Calculated properties

compound	symmetry	case	theory	result
Ta2WMoC4	Pmm2	-	r2SCAN	average DOS within approximately ±0.2 eV of the Fermi level 0.487 states/eV per atom
cubic ZnPdZrMg	F-43m, cubic	-	HSEsol+SOC	average DOS within approximately ±0.2 eV of the Fermi level 0.392 states/eV per atom; mean Fermi velocity ⟨v_F⟩ 4.918 10⁵ m/s
hexagonal molybdenum mononitride	P6_3/mmc, hexagonal	biaxially strained by +2.4% in the (10-10) plane, cell otherwise fixed	PBEsol	lowest optical phonon frequency at Γ (imaginary shown as negative) 96.47 cm⁻¹
orthorhombic Pt5Mo	Cmmm, orthorhombic	-	HSE06	lowest optical phonon frequency at Γ (imaginary shown as negative) 91.13 cm⁻¹